Crystal & Space group & Theory & Density [g/cm^3] & Electronic DOS g(E_F) [per eV per atom] \\
\hline
HfMg₄Cu₃O₁₂ & Im3̄ & GGA-PBEsol & 5.54 & 0.49 \\